DFT results

At the r²SCAN+rVV10 level, C$_{12}$H$_{14}$B$_2$F$_8$N$_2$ in P2$_1$/c shows a NN C–H separation of 1.08 angstrom, a NN C–N separation of 1.34 angstrom, a C–C nearest-neighbor distance of 1.38 angstrom and a NN B–F separation of 1.40 angstrom.
At the r²SCAN level, B2 RhIn shows a formation enthalpy of -0.52 eV per atom.
At the r²SCAN level, Ta$_2$V$_{11}$ in R$\bar{3}$m shows a principal component of the electric field gradient at the tantalum site of 3.97 ×10²¹ V/m², an electric field gradient asymmetry η at the tantalum nucleus of 0.00, a magnitude of C$_Q$(Ta) of 304 MHz and a max. NQR freq. (Ta) of 65.2 MHz.
According to r²SCAN, Hf2RuSi2 in C2/m has a mean Bader atomic volume of hafnium of 14.5 Å3, a mean Bader atomic volume of ruthenium of 19.1 Å3 and a mean Bader atomic volume of silicon of 17.0 Å3.